Task: estimate the HSE06-D3(BJ)//r2SCAN+rVV10 with a ωB97M-V cluster correction result for the reaction O-SiMe(OMe)2* + H2O → O-SiMe(OH)(OMe)* + MeOH (co-reactant's ligand exchange; following O-H* + SiMe(OMe)3 → O-SiMe(OMe)2* + MeOH; the grafted Si is bonded to one O of the surface) on α-cristobalite SiO2(101) with a single-silanol density of 4.9 nm⁻² (1.63 nm² supercell) (remark: r2SCAN+rVV10 missed its lab check on barriers; a higher saddle may lie on the way).
Answer: activation energy from the adsorbed state 1.39 eV, ΔE‡ relative to separated reactants 0.69 eV and Ea,rev (from adsorbed products) 1.37 eV

Task: estimate the rev-vdW-DF2//r2SCAN+rVV10 result for the reaction C2H5* → H* + C2H4(g) (β-hydride elimination; the group's β H atom goes to the Ge atom that bore the alkyl) at the two atoms of one dimer (Ge-C2H5 and Ge-H) on otherwise H-covered Ge(001) with a (2×1) reconstruction (2.56 nm² surface cell) (remark: not checked against measurements; a lower path may exist; other bonds change too).
Answer: activation barrier 3.04 eV and activation energy of the reverse reaction starting from the adsorbed products 0.82 eV